DFT results

HSE06 run on RbBrF (I4/mmm) finished: formation energy = -1.88 eV/atom